## NH$_{2}$-terminated α-cristobalite SiO$_{2}$(101) at 4.9 NH$_{2}$ nm⁻², etch step (*O)3SiF + HCl(g) → (*O)2SiClF + *OH (HCl breaking the Si-O back bond), 1.63 nm² surface cell
r²SCAN+rVV10 results
remark: not checked against measurements; a proton is already shared or passed in the adsorbed state; the surface is metastable, as it has a lower form
adsorption energy E$_{ads}$ before reaction (negative = exothermic): -0.72 eV

## 4H-SiC in P63mc, vacancy of Si next to interstitial H, on the hexagonal site of Si, net spin 2 μB at charge -1 and 1 μB at charge -2, in a metastable form at charge -2
DD-r²SCAN + one-dimensional multiphonon theory with HSE06 coupling results
remark: the spin is unsure; from an extrapolated curve; such values missed their lab check badly, and real capture can be far faster
electron capture cross-section σ$_{n}$ at room temperature via direct multiphonon emission, defect charge q = -1 before capture: 5.8e-20 cm²